- atomic Cl adsorbed on Si-terminated NbSi2(10-12): rev-vdW-DF2 adsorption-induced change in zero-point energy 0.03 eV, adsorbate net charge from Bader charge analysis -0.70 e, adsorption-induced work function shift Δφ for a surface area of 1.53 nm² per adsorbate -0.07 eV, top harmonic vibrational frequency of the adsorbed species 266 1/cm
- near-interface oxygen vacancy in a-HfO2/a-InGaZnO4, 2.4 Å into the amorphous InGaZnO4 from interface 1, at a site bonded to 1 Ga + 2 In + 1 Zn: r²SCAN (remark: one site in one model; one charge is only metastable; includes a wider rearrangement of the stack; not converged with the cell's size; a lower structure may be missing; the same calculation in HSE06 missed its lab check) (+2/+1) charge transition level above the a-InGaZnO4 VBM 2.54 eV
- ScPtP [Pnma], r2SCAN structure, axes b < a < c: HSE06 (remark: its Fermi surface is small, so slight doping could change this greatly) (ρ₀λ)_a, constant mean free path 190 ×10⁻¹⁶ Ω m², ρ₀λ product along b (constant mean free path approximation) 113 ×10⁻¹⁶ Ω m², ρ₀λ product along c (constant mean free path approximation) 207 ×10⁻¹⁶ Ω m², ratio λ/⟨σ⟩ of mean free path to direction-averaged conductivity (constant λ) 159 ×10⁻¹⁶ Ω m²
- gaseous ZnMe(NSi2H6)⁻, doublet, anion of: (disilylamido)(methyl)zinc: ωB97X-D3(BJ) zero-point energy correction 2.460 eV
- gas-phase EI fragmentation pathway NiHCl + e⁻ → NiH + Cl⁺ + 2e⁻: B2GP-PLYP-D3(BJ)//ωB97X-D3(BJ) (remark: not checked against measurements; spin-contaminated) Eth (thermochemical, 0 K) 16.66 eV
- clean NiSi(010) facet (space group No. 62 in the Pnma setting, shortest lattice vector b), MoCl5 adsorbed, 1.13 nm² cell: RPBE//r²SCAN+rVV10 (remark: not checked against measurements; the slab has a lower form) molecular E_ads, negative for exothermic adsorption -2.16 eV
- multilayer MoSe2 with 4 layers in AbA–BcB–CbC–BaB registry, sites lettered from the bottom, anions in capitals: r²SCAN+rVV10 (remark: not checked against measurements) interlayer binding energy Eb per interface 21.84 meV Å⁻², Δφ (electrostatic potential in vacuum, above minus below) -97.6 mV, vertical 2D polarization (up is positive) -0.864 pC/m
- inward migration of atomic carbon at the (111) surface of iridium, 1.7 C atoms/nm², from its most stable site on the surface to that up to 2.15 Å deep: r²SCAN+rVV10 + harmonic transition-state theory on rescaled rev-vdW-DF2 geometries and vibrations log10 k (k in s⁻¹) at 200 °C -6.7, log10 k (k in s⁻¹) at 300 °C -3.3, log10 k (k in s⁻¹) at 400 °C -0.9
- amorphous In-Ga-Zn oxide (In:Ga:Zn = 1:4:1), Ga atom (neighbours O at 1.83, 1.84 and 1.86 Å; nearest metal Zn at 2.81 Å; 1.77 Å from the defect) with the most spin in its sphere at an O vacancy (charge +1; the missing O was bonded to 2 Ga and 1 Zn; nearest metals Zn at 1.8 Å, Ga at 1.8 Å, Ga at 2.3 Å, Zn at 3.5 Å and In at 3.6 Å): r²SCAN (remark: a learned potential made the glass; this form is never the stable one in HSE06) s-projected atomic spin population (PAW sphere) 0.093 electrons, p-orbital spin population in the atom's PAW sphere 0.109 electrons, d-orbital spin population in the atom's PAW sphere 0.011 electrons
- non-crystalline In–Ga–Zn oxide with [In]:[Ga]:[Zn] = 4:1:1, In atom (with a share of the trapped electrons; neighbours O at 2.15, 2.20, 2.26, 2.37 and 2.51 Å; nearest metal Ga at 2.81 Å; 1.71 Å from the defect) at an O vacancy holding one H (charge -1; as H on metal; the missing O was bonded to 3 In and 1 Zn; nearest metals Ga at 1.7 Å, In at 1.7 Å, In at 2.5 Å, In at 2.9 Å and Zn at 3.2 Å): r²SCAN (remark: not checked against measurements; a learned potential made the glass; metals trap two of the electrons, and in HSE06 such forms are almost never as stable as charge +1; without the cell's charged background, about 0.2 eV higher per unit of positive charge; with the core hole its sign may differ) initial-state In 1s binding energy relative to the average for indium in the defect-free film 0.18 eV, initial-state In 1s core-level binding energy shift relative to the same atom in the defect-free structure 0.33 eV
- Fe_Mo–V_S complex in free-standing monolayer 2H-MoS2: rev-vdW-DF2 stable charge state at midgap Fermi level 0.00 e
- gaseous Mg(NMe2)(OH), name: (dimethylamido)(hydroxo)magnesium: binary-encounter-Bethe (BEB) theory on Hartree-Fock orbitals with an ωB97M-V threshold (remark: not checked against measurements) electron-impact ionization rate constant (Maxwellian EEDF, Te = 2 eV) 6.3e-16 m³/s, electron-impact ionization rate constant (Maxwellian EEDF, Te = 3 eV) 3.7e-15 m³/s, electron-impact ionization rate constant (Maxwellian EEDF, Te = 5 eV) 1.9e-14 m³/s, electron-impact ionization rate constant (Maxwellian EEDF, Te = 10 eV) 9.1e-14 m³/s
- gas-phase reaction SeH(vinyl) → SeH + vinyl: r²SCAN-D4//PBE0-D3(BJ) (remark: not checked against measurements) enthalpy of bond dissociation at 298 K 293.0 kJ mol⁻¹
- a-SiO2 with OH:Si = 1:6 (Si36O75H6 cell), one H2O molecule, at one cell's bottleneck, in a ring of 12 Si and 12 O atoms, centred 2.13 Å from the nearest atom of the undisturbed glass, closest contact H to O 1.93 Å: rev-vdW-DF2 on r²SCAN+rVV10 geometries (remark: not checked against measurements; the glass is a bond-switching model; a lower path may be missing) percolation barrier for permeation through the glass, measured from the free gas 0.28 eV, diffusion activation energy ED (maximum along the most favourable pathway through the glass, measured from the most stable site) 0.94 eV
- non-crystalline In–Ga–Zn oxide with [In]:[Ga]:[Zn] = 1:2:1, Ga atom (bonded to 5 O at 1.87 to 2.17 Å), defect-free, quenched sample 1: HSE06 on r²SCAN geometries (remark: such values missed their lab check; a learned potential made the glass) gallium-71 quadrupolar coupling C_Q 6.7 MHz
- a-SiO2 with a low mass density, reaction Si-O + HF → Si-F + H-O of one molecule with one Si-O bond, at one 1.62 Å bond picked for a low transition state, with the attacked Si bonded to 4 O, and the leaving O to 2 Si at an angle of 129° to the bond: r²SCAN on r²SCAN+rVV10 geometries (remark: not checked against measurements; the glass is a bond-switching model) ΔE(free molecule + empty glass → pre-reaction complex) -0.27 eV